CLuRh₃ (Pm3̄m)
functional: GGA-PBEsol
theoretical density: 11.99 g cm⁻³
average nearest-neighbor distance: 2.217 Å
unit-cell edge length a: 4.094 Å
mean distance d_avg of the 12 nearest atoms from the Lu site: 2.895 Å

BiGaO₃ (P6₃/mmc)
functional: GGA-PBEsol
theoretical density: 8.066 g cm⁻³
average nearest-neighbor distance: 2.017 Å
unit-cell edge length a: 3.590 Å
cell parameter along the c axis: 12.05 Å
mean distance d_avg of the 6 nearest atoms from the Bi site: 2.360 Å

Ba2RuTaO6 (Fm-3m)
functional: GGA-PBE
theoretical density: 7.986 g cm⁻³
average nearest-neighbor distance: 2.191 Å
unit-cell edge length a: 8.157 Å
mean distance d_avg of the 6 nearest atoms from the Ru site: 2.069 Å

LiTaO3 (P4/mbm)
functional: GGA-PBE
theoretical density: 6.742 g cm⁻³
average nearest-neighbor distance: 2.068 Å
unit-cell edge length a: 5.427 Å
cell parameter along the c axis: 3.945 Å
mean distance d_avg of the 12 nearest atoms from the Li site: 2.758 Å
experiment: LiTaO3 (trigonal (3m), R3c): density = 7.46 g/cm³ (single crystal)

FeHf₂NbO₈ (Cmm2)
functional: r²SCAN
theoretical density: 7.445 g cm⁻³
average nearest-neighbor distance: 2.001 Å
unit-cell edge length a: 6.690 Å
lattice parameter b: 6.755 Å
cell parameter along the c axis: 6.256 Å
mean distance d_avg of the 6 nearest atoms from the Fe site: 2.040 Å

AuF₅Li₄ (R3̄m)
functional: GGA-PBE
theoretical density: 5.527 g cm⁻³
average nearest-neighbor distance: 2.080 Å
unit-cell edge length a: 2.889 Å
cell parameter along the c axis: 39.88 Å
mean distance d_avg of the 6 nearest atoms from the Au site: 2.622 Å

AlPtW₆ (Pm3̄)
functional: GGA-PBEsol
theoretical density: 17.87 g cm⁻³
average nearest-neighbor distance: 2.537 Å
unit-cell edge length a: 4.975 Å
mean distance d_avg of the 14 nearest atoms from the W site: 2.891 Å

BaCaO₆Ti₂ (R3m)
functional: GGA-PBEsol
theoretical density: 5.058 g cm⁻³
average nearest-neighbor distance: 2.014 Å
unit-cell edge length a: 5.535 Å
cell parameter along the c axis: 13.71 Å
mean distance d_avg of the 12 nearest atoms from the Ca site: 2.793 Å

Al₂GaH₉ (P3̄m1)
functional: GGA-PBE
theoretical density: 1.791 g cm⁻³
average nearest-neighbor distance: 1.723 Å
unit-cell edge length a: 4.878 Å
cell parameter along the c axis: 5.974 Å
mean distance d_avg of the 2 nearest atoms from the H site: 1.725 Å

Au2GaBSi2 (P-6m2)
functional: GGA-PBEsol
theoretical density: 9.302 g cm⁻³
average nearest-neighbor distance: 2.413 Å
unit-cell edge length a: 3.829 Å
cell parameter along the c axis: 7.459 Å
mean distance d_avg of the 13 nearest atoms from the Au site: 2.940 Å

ordered MoS₀.₅Se₁.₅ (P3m1)
functional: PBE+D3(BJ)
theoretical density: 6.695 g cm⁻³
average nearest-neighbor distance: 2.485 Å
unit-cell edge length a: 3.243 Å
cell parameter along the c axis: 12.55 Å
mean distance d_avg of the 6 nearest atoms from the Mo site: 2.495 Å

YGa2AlN4 (P3m1)
functional: GGA-PBEsol
theoretical density: 5.122 g cm⁻³
average nearest-neighbor distance: 1.961 Å
unit-cell edge length a: 3.284 Å
cell parameter along the c axis: 10.81 Å
mean distance d_avg of the 4 nearest atoms from the Y site: 2.171 Å

ZrNbWC3 (P3m1)
functional: r²SCAN
theoretical density: 9.764 g cm⁻³
average nearest-neighbor distance: 2.235 Å
unit-cell edge length a: 3.191 Å
cell parameter along the c axis: 7.794 Å
mean distance d_avg of the 6 nearest atoms from the Zr site: 2.315 Å

As₄AuCo (C2/m)
functional: rev-vdW-DF2
theoretical density: 8.444 g cm⁻³
average nearest-neighbor distance: 2.547 Å
unit-cell edge length a: 11.61 Å
lattice parameter b: 2.787 Å
cell parameter along the c axis: 7.110 Å
lattice parameter β (conventional cell): 108.2 degrees

Fe₂Ni (Fm3̄m)
functional: GGA-PBE
theoretical density: 6.846 g cm⁻³
average nearest-neighbor distance: 2.377 Å
unit-cell edge length a: 5.488 Å
mean distance d_avg of the 4 nearest atoms from the Fe site: 2.377 Å

Sn2HfZrO6 (Fm-3m)
functional: GGA-PBEsol
theoretical density: 7.200 g cm⁻³
average nearest-neighbor distance: 2.221 Å
unit-cell edge length a: 8.225 Å
mean distance d_avg of the 12 nearest atoms from the Sn site: 2.908 Å